Compound  Space group  Functional  Result
NbAg3  Fm-3m  PBEsol  bulk modulus B 151 GPa
ZrSb  Cmcm, No. 63  LDA  D(E) averaged from about 0.4 eV below to about 0.4 eV above EF 0.659 states/eV per atom